Computed values

## BeHgZn3Se5 (beryllium mercury zinc selenide) in C2, Imm2-ordered, unlike-pair fraction 20%
HSE12 results
remark: doubtful: it includes the strain energy of another functional's geometry
ΔE relative to the Imm2 ordered structure (40% unlike pairs): -1.147 meV/atom